According to r2SCAN+rVV10, BaTe₃(001)/Co₃O₄(100) has a work of interfacial separation of 1.41 J/m2, a minimum interfacial distance of 2.07 Å and an interface dipole barrier of -0.54 eV.

At the r2SCAN+rVV10 level, F-43m InSb(110) on P-4m2 CdZnTe2(112) [zincblende (110)], fit 2 shows a work of separation (WoS) of 0.91 J/m2, a minimum distance across the interface of 2.62 Å and an interface dipole potential step of -0.18 eV.

At the r2SCAN+rVV10 level, P42/nmc HfO2(100) on P42/mnm TiO2(110) shows a work of interfacial separation of 1.47 J/m2, a minimum interfacial distance of 1.73 Å and an interface dipole barrier of -1.46 eV.

At the r2SCAN+rVV10 level, Al(111) on LiCl(110) (rock salt structure) (remark: this method failed a lab check: a work of adhesion's change between two substrates) shows a work of separation (WoS) of 0.33 J/m2, a work of adhesion (limited to the metal's work of cohesion) of 0.33 J/m2 and a contact angle θ of 133 degrees.

According to r2SCAN+rVV10, WB₂(0001)/Nb₃Sn(110) has a work of interfacial separation of 4.71 J/m2, a minimum interfacial distance of 2.23 Å and a Φ(film) − Φ(substrate) of 2.68 eV.

According to r2SCAN+rVV10, Ti₅Se₄(110)/BaZnOS(010) (remark: this method failed a lab check: work of separation) has a work of interfacial separation of 0.53 J/m2.

At the r2SCAN+rVV10 level, TmAu(111)/Bi₂GeTe₄(0001) (remark: this method failed a lab check: work of separation) shows a work of interfacial separation of 2.10 J/m2.

According to r2SCAN+rVV10, Pmc21 ScAlN2(010) [wurtzite (10-10)] on Fd-3m ZnRh2O4(110) has a work of interfacial separation of 2.51 J/m2, a minimum interfacial distance of 1.52 Å and an interface dipole barrier of -1.60 eV.